First-principles data

Crystal	Case	Theory	Remark	Result
amorphous In-Ga-Zn oxide (In:Ga:Zn = 1:1:2)	Zn atom (neighbours O at 1.90, 1.92, 2.02 and 2.15 Å; nearest metal Zn at 2.92 Å; 2.46 Å from the defect) at interstitial H (charge +1; as a hydroxyl; nearest metals Zn at 2.3 Å, Zn at 2.5 Å, Ga at 2.5 Å, In at 2.9 Å and Ga at 3.0 Å)	HSE06 on r2SCAN geometries	such values missed their lab check; a learned potential made the glass	⁶⁷Zn NMR quadrupolar coupling parameter C_Q -28.5 MHz; EFG tensor asymmetry 0.69
a-InGaZnO₄ (cooling rate 270 K/ps)	Zn atom (with a share of the trapped electrons; neighbours O at 1.96, 2.10 and 2.49 Å; nearest metal Ga at 2.60 Å; 2.11 Å from the defect) at an O vacancy holding one H (charge -1; as H on metal; the missing O was bonded to 2 In and 2 Zn; nearest metals Zn at 1.8 Å, In at 2.1 Å, Zn at 2.1 Å, In at 2.4 Å and Ga at 3.3 Å)	r²SCAN	such values missed their lab check; a learned potential made the glass; it may ionize in a larger cell; metals trap two of the electrons, and in HSE06 such forms are almost never as stable as charge +1	⁶⁷Zn NMR quadrupolar coupling parameter C_Q 28.1 MHz; EFG tensor asymmetry 0.78
amorphous In-Ga-Zn oxide (In:Ga:Zn = 2:1:3)	Zn atom (bonded to 4 O; 3.42 Å from the defect) at an O vacancy (charge 0; the missing O was bonded to 2 In, 1 Ga and 1 Zn; nearest metals Ga at 1.7 Å, In at 2.1 Å, In at 2.4 Å, Zn at 2.7 Å and Zn at 2.9 Å)	r²SCAN	such values missed their lab check; a learned potential made the glass; it may ionize in a larger cell	⁶⁷Zn NMR quadrupolar coupling parameter C_Q -12.4 MHz; EFG tensor asymmetry 0.24
amorphous In-Ga-Zn oxide (In:Ga:Zn = 1:1:4)	Zn atom (bonded to 5 O at 1.99 to 2.23 Å), defect-free, quenched sample 1	r²SCAN	such values missed their lab check; a learned potential made the glass	⁶⁷Zn NMR quadrupolar coupling parameter C_Q -13.9 MHz; EFG tensor asymmetry 0.55
In-Ga-Zn oxide (amorphous, 1:3:2 metal atomic ratio)	Zn atom (bonded to 5 O at 1.93 to 2.38 Å), defect-free quenched configuration #3	r2SCAN with semicore states	such values missed their lab check; a learned potential made the glass	⁶⁷Zn NMR quadrupolar coupling parameter C_Q 17.4 MHz
amorphous In-Zn oxide (In:Zn = 1:3)	Zn atom (with a share of the trapped electrons; neighbours O at 1.98, 1.99 and 2.06 Å; nearest metal Zn at 2.51 Å; 1.91 Å from the defect) at an O vacancy (charge 0; the missing O was bonded to 4 Zn; nearest metals Zn at 1.5 Å, Zn at 1.9 Å, Zn at 2.2 Å, Zn at 2.3 Å and Zn at 3.3 Å)	HSE06 on r2SCAN geometries	such values missed their lab check; a learned potential made the glass; includes a lasting rearrangement of the glass	⁶⁷Zn NMR quadrupolar coupling parameter C_Q 18.2 MHz; EFG tensor asymmetry 0.36
amorphous In-Zn oxide (In:Zn = 1:1)	Zn atom (bonded to 4 O; 2.96 Å from the defect) at interstitial H (charge -1; as H on metal; nearest metals In at 1.8 Å, Zn at 2.3 Å, Zn at 2.7 Å, Zn at 2.9 Å and Zn at 3.0 Å)	r²SCAN	such values missed their lab check; a learned potential made the glass; usually not the lowest form at this charge; includes a lasting rearrangement of the glass	⁶⁷Zn NMR quadrupolar coupling parameter C_Q 23.9 MHz; EFG tensor asymmetry 0.60
In-Ga-Zn oxide (amorphous, 4:2:3 metal atomic ratio)	Zn atom (bonded to 4 O; 3.85 Å from the defect) at interstitial H (charge +1; as a hydroxyl; nearest metals In at 2.6 Å, In at 2.7 Å, Zn at 2.9 Å, In at 3.2 Å and In at 3.3 Å)	r²SCAN	such values missed their lab check; a learned potential made the glass	⁶⁷Zn NMR quadrupolar coupling parameter C_Q -14.4 MHz; EFG tensor asymmetry 0.32
amorphous InZnO_x (In/Zn = 1/2)	Zn atom (bonded to 4 O at 1.90 to 2.08 Å), defect-free quenched configuration #2	HSE06 on r2SCAN geometries	such values missed their lab check; a learned potential made the glass	⁶⁷Zn NMR quadrupolar coupling parameter C_Q 24.1 MHz
amorphous In-Ga-Zn oxide (In:Ga:Zn = 1:3:6)	Zn atom (bonded to 4 O; 3.36 Å from the defect) at an O vacancy (charge +2; the missing O was bonded to 1 Ga and 3 Zn; nearest metals Zn at 2.2 Å, Ga at 2.5 Å, Zn at 2.6 Å, Zn at 2.7 Å and Zn at 3.4 Å)	LAK on r2SCAN geometries	such values missed their lab check; a learned potential made the glass	⁶⁷Zn NMR quadrupolar coupling parameter C_Q 38.1 MHz